Simulation summary

Crystal & Symmetry & Case & Theory & Remark & net reaction energy per atom removed [eV] \\
\hline
clean (111) surface of bixbyite In$_{2}$O$_{3}$ & - & reaction In* + 3 HCl(g) + pyridine(g) → In vacancy holding 3 H + InCl3(py)(g) (py = pyridine) at a top In atom (originally bonded to 5 O), 1.78 nm² slab cell & HSE06-D3(BJ)//r2SCAN+rVV10 & not checked against measurements; the last uptake includes an O atom's return to its site & -2.88 \\
amorphous-phase Al$_{2}$O$_{3}$, θ(F) = 7.2 nm⁻² & - & reaction Al* + 3 F* + SiH4(g) → Al vacancy + AlHF2(g) + SiH3F(g) at a top Al atom (originally bonded to 2 O and 2 F), 1.11 nm² slab cell & RPBE//r2SCAN+rVV10 & r2SCAN+rVV10 missed its lab check on which materials etch; one patch of a glass that a learned potential made; the surface is metastable, as it has a lower form & 2.21 \\
bulk NiCl2 & R-3m & etch reaction NiCl2(s) + 2 HCOOH(g) → Ni(HCOO)2(g) + 2 HCl(g) & RPBE//r2SCAN+rVV10 & only r2SCAN+rVV10 has a lab check's verdict; another spin state is close in energy & 1.70 \\
β-ZrF$_{4}$ ($\bar{1}$11) surface & - & reaction Zr* + 4 F* + 3 CH4(g) → Zr vacancy + ZrF(CH3)3(g) + 3 HF(g) at a top Zr atom (originally bonded to 6 F), 1.80 nm² slab cell & r2SCAN+rVV10 & this method missed its lab check on which materials etch & 10.18 \\
NiF2(110) & - & reaction Ni* + 2 F* + Sn(acac)2(g) → Ni vacancy + NiF(acac)(g) + SnF(acac)(g) at a top Ni atom (originally bonded to 5 F), 1.20 nm² cell & rev-vdW-DF2//r2SCAN+rVV10 & r2SCAN+rVV10 missed its lab check on which materials etch & 3.15 \\
bare wurtzite ZnO(10-10) & - & reaction Zn* + 2 HCl(g) + 2 THF(g) → Zn vacancy holding 2 H + ZnCl2(THF)2(g) at a top Zn atom (originally bonded to 3 O), 1.34 nm² cell & rev-vdW-DF2//r2SCAN+rVV10 & not checked against measurements & -2.61 \\
fluorinated rutile SnO2(110), with 9.3 F per nm² & - & reaction Sn* + 4 F* + 2 SiCl4(g) → Sn vacancy + SnF2Cl2(g) + 2 SiFCl3(g) at a top Sn atom (originally bonded to 5 O and 1 F), 1.29 nm² cell & HSE06-D3(BJ)//r2SCAN+rVV10 & r2SCAN+rVV10 missed its lab check on which materials etch; sensitive to the slab's thickness & 3.91 \\
bulk GaF3 & R-3c & etch reaction GaF3(s) + 2 Hhfac(g) → GaF(hfac)2(g) + 2 HF(g) & r2SCAN+rVV10 & - & 1.85 \\
α-PdCl2(110) & - & reaction Pd* + 2 Cl* + 2 NH3(g) → Pd vacancy + PdCl2(NH3)2(g) at a top Pd atom (originally bonded to 4 Cl), 1.55 nm² cell & RPBE//r2SCAN+rVV10 & not checked against measurements & -0.50 \\
bulk CdF$_{2}$ crystal & Fm-3m & etch reaction CdF2(s) + HCl(g) → CdFCl(g) + HF(g) & ωB97M-V//r2SCAN+rVV10 & only r2SCAN+rVV10 has a lab check's verdict & 2.33 \\
surface site with coordination number 5 on α-AlF$_{3}$(01$\bar{1}$2) & - & reaction Al* + 3 F* + 2 Sn(acac)2(g) → Al vacancy + AlF(acac)2(g) + 2 SnF(acac)(g) at a top Al atom (originally bonded to 5 F), 1.92 nm² slab cell & HSE06-D3(BJ)//r2SCAN+rVV10 & r2SCAN+rVV10 missed its lab check on which materials etch & 3.67 \\
amorphous-phase HfO$_{2}$, θ(F) = 6.7 nm⁻² & - & reaction Hf* + 4 F* + 2 HI(g) → Hf vacancy + HfF2I2(g) + 2 HF(g) at a top Hf atom (originally bonded to 5 F and 1 O), 1.19 nm² slab cell & RPBE//r2SCAN+rVV10 & r2SCAN+rVV10 missed its lab check on which materials etch; one patch of a glass that a learned potential made; the surface is metastable, as it has a lower form & 2.23 \\